Q: What does transition-state theory on r²SCAN+rVV10 give for tetrakis(dimethylamido)hafnium adsorbed on a full inhibitor layer of pivalic acid (bound by tBuCOOH + OH* → C5H9O2* + H2O; 2.8 per nm²), less one molecule per cell, on amorphous SiO₂ film surface with an areal OH density of 4.1/nm² (1.45 nm² cell, gas at 10 Pa) (remark: not checked against measurements; one patch of a glass that a learned potential made; the slab has a lower form; with estimated vibrations)?
A: The log10 of the equilibrium fractional coverage by the intact molecule, ignoring reactions (250 °C) is -7.0.

Task: estimate the transition-state theory on r²SCAN+rVV10 result for tricarbonyl(trimethylenemethane)ruthenium adsorbed on a full inhibitor layer of 3-hexyne (bound by hexyne → C6H9* + ½ H2; 3.4 per nm²) on clean (110) surface of tungsten (1.48 nm² cell, gas at 10 Pa) (remark: not checked against measurements; with estimated vibrations).
Answer: log10 of the equilibrium fractional coverage by the intact molecule, ignoring reactions (250 °C) -9.6

Q: What does transition-state theory on r²SCAN+rVV10 give for bis(cyclopentadienyl)dimethylhafnium adsorbed on a full inhibitor layer of acetylacetone (enol) (bound by Hacac + NH2* → C5H7O2* + NH3; 3.4 per nm²), less one molecule per cell, on a-Si₃N₄ slab terminated by NH₂ (4.3 nm⁻²) and NH (4.3 nm⁻²) (1.16 nm² cell, gas at 10 Pa) (remark: not checked against measurements; one patch of a glass that a learned potential made; the slab has a lower form; with estimated vibrations)?
A: The log10 of the equilibrium fractional coverage by the intact molecule, ignoring reactions (250 °C) is -6.9.